First-principles data

* MoRu3Co2 (P-6m2): PBEsol+SOC magnetic moment 0.38 μB per atom
* Co2Pt5Pd3Si5 (R3m): r²SCAN average volume per atom 15.5 Å³/atom